First-principles data

We ran r²SCAN+rVV10 with HSE06 band edges on YOF (0001) covered by Sb2Te3 (0001) and found that its valence offset (film less substrate) is 2.75 eV and its conduction offset (film less substrate) is -3.70 eV.
When cubic BN (110) covered by cubic C (110) is calculated with r²SCAN+rVV10 with HSE06 band edges, the valence offset (film less substrate) is 1.67 eV and the conduction offset (film less substrate) is 1.18 eV.
We ran r²SCAN+rVV10 with HSE06 band edges on KErTe2 (10-14) covered by hexagonal BN (0001) (remark: 4f levels left out) and found that its valence offset (film less substrate) is -2.25 eV and its conduction offset (film less substrate) is 1.62 eV.
When CuAlTe2 (001) covered by KGa3 (112) is calculated with r²SCAN+rVV10 with HSE06 band edges, the valence offset (film less substrate) is 0.658 eV and the conduction offset (film less substrate) is -0.934 eV.